Computed values

[GGA-PBEsol] Au3CuSn4 (C2/m, no. 12): smallest interatomic separation = 2.604 Å